HSE06 run on O-vacancy defect in low-density a-InGaZnO4 (5.53 g cm⁻³) (remark: a learned potential made the glass; not checked against measurements; the RPA puts such levels lower in energy) finished: standard deviation over samples of the transition level (+2/0, between each charge's most stable site) = 0.12 eV